Simulation summary

α-quartz SiO2 [P3221], Zr on Si's site next to a vacancy of O, charge +1, spin 1/2, about C1 symmetry, nucleus: O with 2 Si at 1.61 Å, 3.77 Å from the atom with the most spin by PBEsol on HSE06 geometries (remark: this charge is never the stable one) => a_iso(¹⁷O) -2.64 MHz, anisotropic ¹⁷O hyperfine coupling constant b (A∥ = a + 2b) -0.62 MHz, ¹⁷O CQ -4.91 MHz, atomic spin population (Voronoi partitioning) 0.005 electrons